{"compound": "BaMgGa3 (100) surface", "space_group": "I-4m2", "system": "9.0 Å film", "method": "HISS", "theoretical energy band gap [eV]": 0.00}
{"compound": "InGe6Te8", "space_group": "R-3", "method": "HSE06", "theoretical energy band gap [eV]": 0.00}
{"compound": "NiAlGe (110) surface", "space_group": "F-43m", "system": "3.9 Å film", "method": "HSEsol", "theoretical energy band gap [eV]": 0.00}
{"compound": "Ni2Ga2Al", "system": "slab model of the (11-20) surface, about 8 Å thick (on the ordered crystal's own axes)", "method": "LDA", "theoretical energy band gap [eV]": 0.00}
{"compound": "Fr2NaInF6 (110) surface", "space_group": "Fm-3m", "system": "12.7 Å film", "method": "r2SCAN", "theoretical energy band gap [eV]": 5.65}
{"compound": "InSnBi", "space_group": "P3m1", "system": "(11-20) surface, 5.1 Å film", "method": "PBEsol", "theoretical energy band gap [eV]": 0.00}
{"compound": "Ga4Al2AsSb5", "space_group": "C2", "method": "LDA", "theoretical energy band gap [eV]": 0.25}
{"compound": "ScBiS2 (010) surface", "space_group": "C2/c", "system": "3.6 Å film", "method": "r²SCAN+SOC", "theoretical energy band gap [eV]": 0.83}